DFT results

LuAu₄ [I4/m]
functional: BLYP
remark: doubtful: it includes the strain energy of another functional's geometry
enthalpy of formation: -0.5 eV/atom

PtTeSe₄ [C2/m], ultrathin sheet, 2 layers
functional: rVV10
cleavage energy: 0.5 J/m²

YWN₃ [C2/c], (001) surface plane, 5.8 Å film
functional: TM
electron affinity (EA): 3.4 eV

LaRhPF [P4/nmm], V_{F}⁰ defect, 32-atom cell, from the pure elements
functional: DFT-r2SCAN
defect formation energy: 6.1 eV

CrGe₂F₆ [P-1], ultrathin sheet, 1 layer
functional: DFT-HSE06
highest spin moment of any atom: 3.754 μB

Au5Ag [Amm2], neutral B interstitial, 36-atom cell, Ag-rich
functional: DFT-r2SCAN
remark: doubtful
defect formation energy: 1.4 eV

MoRu₂Ni₂ [I4mm]
functional: DFT-PBEsol
elastic stiffness constant C33: 363.1 GPa
elastic stiffness constant C44: 181.9 GPa
Voigt-Reuss-Hill Poisson ratio ν_VRH: 0.310
polycrystalline longitudinal elastic wave velocity vl: 6.354 km/s
S-wave velocity of the polycrystalline material: 3.331 km/s
elastic-constant Debye temperature TD: 476.9 K

HfTaS₂Se₂ [Cm], ultrathin sheet, 1 layer
functional: rVV10
enthalpy of formation: -1.1 eV/atom